First-principles data

| formula | space group | case | theory | enthalpy of formation [eV per atom] |
|---|---|---|---|---|
| Y4Ni3Al16 | P4/mmm | - | r²SCAN | -0.51 |
| tetragonal MnAu | P4/mmm, no. 123 | - | r²SCAN | -0.35 |
| tetragonal MgNi2Ge2 | I4/mmm, no. 139 | - | r²SCAN | -0.23 |
| UHf4C5 | R-3m | - | r²SCAN | -0.91 |
| HoAlO3 | Pm-3m | - | r²SCAN | -3.53 |
| Sr4Te3 | R-3m | - | optB86b-vdW | -1.49 |
| tetragonal TaOs2 | I41/amd, no. 141 | - | r²SCAN | -0.22 |
| cubic Pd5Se8 | F-43m, no. 216 | - | r²SCAN | -0.30 |
| Sr2FeAl3O8 | P21 | - | r²SCAN+U | -3.07 |
| GaTiTaO6 | Pna21 | - | r²SCAN | -2.90 |
| trigonal ScHf | P-3m1, no. 164 | non-spin-polarized | r²SCAN | 0.03 |
| monoclinic tetrafluorobenzene | P21/c, no. 14 | - | r²SCAN+D4 | -0.66 |
| triclinic AgCu6VMo5O24 | P1, no. 1 | - | r²SCAN+U | -1.53 |
| chalcopyrite MgSnP2 | - | - | r²SCAN+rVV10 | -0.41 |
| Al2Te2Se | Cc | - | r²SCAN+rVV10 | -0.67 |
| Ba7W4O19 | C2/m | - | r²SCANh | -2.93 |
| trigonal ordered Mg0.2Zn0.8Se | P3m1, no. 156 | - | r²SCAN+rVV10 | -0.94 |
| orthorhombic RbCu5S3 | Pmma, no. 51 | - | r²SCAN | -0.46 |
| cubic ordered Hf0.75Ti0.25N | Pm-3m, no. 221 | - | r²SCAN | -1.88 |
| Ag2HgSiTe2Se2 | C2 | - | HSEsol | -0.26 |
| Hg4Te3S | P-4m2 | - | r²SCAN | -0.18 |
| monoclinic SrCaAg | P21/c, no. 14 | - | r²SCAN | -0.20 |
| trigonal CaSb4Te7 | P-3m1, no. 164 | - | r²SCAN+rVV10 | -0.41 |
| triclinic CrHf2O6 | P-1, no. 2 | - | r²SCAN+U | -3.16 |
| triclinic CaAl2Ge2O8 | P-1, no. 2 | - | r²SCAN+rVV10 | -2.69 |
| cubic ordered In0.75Al0.25As | P-43m, no. 215 | - | r²SCAN+rVV10 | -0.41 |
| monoclinic BaSi(PO4)2 | C2/m, no. 12 | - | r²SCAN0 | -2.91 |
| M-type barium hexagallate | - | - | r²SCAN+rVV10 | -2.24 |
| Li2AgAl | F-43m | - | r²SCAN | -0.23 |
| skutterudite LaFe4As12 | - | - | r²SCAN | -0.33 |
| orthorhombic HfZr2Ir3 | Cmcm, no. 63 | - | r²SCAN | -0.96 |
| monoclinic Bi3Se2S2 | C2/m, no. 12 | - | r²SCAN+rVV10 | -0.29 |